Calculated properties

crystal	symmetry	case	functional	remark	result
(110) ordered MgIn0.75Ga0.25 surface	No. 123	6.8 Å film	DFT (r2SCAN)	-	work function Φ 3.99 eV
Y6CSe3S2	No. 12	-	DFT (LDA)	-	mean density of states in a window of roughly ±0.4 eV centred on EF 0.363 states/eV per atom
Zr2Nb2CN	P4mm	V substituting for Nb (next to 4 C and 1 N), 1 in 8	HISS	-	mean density of states in a window of roughly ±0.4 eV centred on EF 0.362 states/eV per atom
Ag2CuPTe4	No. 82	Pd_Ag (site 2 of 2), 1 in 8	PET-OMat-S (machine-learned potential)	-	substitutional energy -0.05 eV
(100) V2RhGa surface	No. 139	10.3 Å film	hybrid DFT (HSE06)	-	calculated bandgap energy 0.00 eV
HfZrI3BrCl2	P1	-	HSE03	doubtful: the cells may differ in a second way, such as a distortion that only some of them made, so their differences needn't come from the stated change	calculated bandgap energy 0.51 eV
YCu3P2	P-3m1	-	DFT (r2SCAN)	-	average volume per atom 14.9 Å³/atom
V3Pd2	I4/mmm	neutral Pd vacancy, 25-atom cell, V-rich	SevenNet-0 (machine-learned potential)	-	formation energy E_f 1.35 eV
In6GaBi	No. 123	Sn_In (next to 4 Ga and 8 In), 1 in 24	hybrid DFT (HSE06)	-	mean density of states in a window of roughly ±0.4 eV centred on EF 0.425 states/eV per atom
ZrTa2	No. 194	Ti_Ta (6-fold site), 1 in 24	r2SCAN+D3(BJ)	doubtful: it includes the strain energy of another functional's geometry	substitutional energy 0.28 eV
ScTi5Co6	No. 71	-	DFT (r2SCAN)	-	net magnetic moment μ 0.39 μB per atom
(100) MgY4In3 surface	No. 139	7.9 Å film	hybrid DFT (HSE06)	-	work function Φ 3.78 eV
Ba2Sn2S3O3	Fmmm	-	DFT-PBEsol	-	average volume per atom 19.4 Å³/atom
ordered Hf0.2Zr0.6Ti0.2N	No. 107	O_N (next to 1 Hf, 1 Ti and 4 Zr), 10% O	DFT (r2SCAN)	-	a-axis length 3.192 Å; c-axis lattice parameter 22.66 Å; average distance from the dopant site to its 6 nearest neighbors 2.290 Å; volumetric strain based on volume per atom 0.053 %
Mn2Zn5	-	(001) slab, about 10 Å thick ({11-23} on the underlying hexagonal axes)	DFT-PBEsol	not the ground state	mean density of states in a window of roughly ±0.2 eV centred on EF 0.588 states/eV per atom; DOS spin polarization near EF -33.87 %; maximum site-projected spin moment 3.627 μ_B
2H-BaNiO3	-	Re_Ni, 1 in 6	HISS	-	calculated largest spacing between adjacent energy levels near the Fermi level 2.116 eV; calculated energy separation between the highest filled and lowest empty states 0.000 eV; net magnetic moment of the simulation cell (spin only) 3 μ_B; maximum site-projected spin moment 1.456 μ_B
hexagonal Mg3BN3	-	-	DFT (r2SCAN)	-	calculated largest spacing between adjacent energy levels near the Fermi level 1.826 eV; calculated energy separation between the highest filled and lowest empty states 1.826 eV
Sr3Sn2O7	Cmcm	Au substituting for Sn, 1 in 4	hybrid DFT (HSE06)	doubtful: the cell's symmetry or starting geometry may have kept it from a lower structure	calculated largest spacing between adjacent energy levels near the Fermi level 1.228 eV; calculated energy separation between the highest filled and lowest empty states 0.000 eV
La8Ge5Sb	No. 82	La_i×, 28-atom cell	r2SCAN+SOC	-	mean density of states in a window of roughly ±0.4 eV centred on EF 0.644 states/eV per atom
MgIn2	C2/c	(001) surface, 13.7 Å film	DFT (r2SCAN)	-	mean density of states in a window of roughly ±0.2 eV centred on EF 0.407 states/eV per atom
Cs2NbCl4Br2	No. 139	-	vdW-DF-cx	-	mean density of states in a window of roughly ±0.4 eV centred on EF 0.785 states/eV per atom; Voigt–Reuss–Hill shear modulus 10.99 GPa; E_Hill 27.69 GPa; stiffness matrix element C11 35.08 GPa; stiffness matrix element C12 8.49 GPa; stiffness matrix element C13 14.42 GPa
ScZr2Co	Pnma	(001) surface, 8.5 Å film	DFT-PBEsol	-	surface energy γ 1.83 J m-2
Rb2MgHF3	Immm	-	DFT-PBEsol	-	B0 38 GPa
TaNb7Ru	Imm2	-	PET-OMat-S (machine-learned potential)	-	average volume per atom 17.7 Å³/atom